Calculated properties

formula	space group	method	remark	bulk modulus K [GPa]	measured
MgO₆Si₂Zn	R3, #146	MACE-MPA-0+D3(BJ) (machine-learned potential)	-	197	-
CuAu-ordered Ga₀.₅Al₀.₅N	P4̄m2, #115	PET-OMAD-S (machine-learned potential)	-	188	-
Cd₂O₆SiSn	R3, #146	MACE-MPA-0+D3(BJ) (machine-learned potential)	-	147	-
Mn	Im3̄m, #229	PBE	not the ground state	250	Mn (α, I-43m): bulk modulus = 120 GPa
L12 Pt3Ag	Pm-3m	PET-OMAD-S (machine-learned potential)	-	219	-
Co₄Fe₃Pt	I4/mmm, #139	EAM (force field)	doubtful: it relaxed to a cell whose proportions differ from the given one's by over 8%	220	-
Ge₂HfN₈Si₃	Pm, #6	MACE-MPA-0 (machine-learned potential)	doubtful: the cell is unstable against strain in DFT	171	-
HfSiC2	P63mc	PET-OMAD-S (machine-learned potential)	-	165	-